We ran AM05 on TiMoRu2 in P4/mmm (remark: without LO-TO splitting) and found that its highest Γ-point phonon frequency is 285 cm^-1.
We ran GGA-PBEsol on ZrO2 in P42/nmc (-2.25% strain along the [110] axis, no transverse cell relaxation) and found that its ε_s is 38.7. Measurements on unstrained ZrO2 (tetragonal, P42/nmc) find a static permittivity of 26 (ceramic, 298 K, at 100 kHz).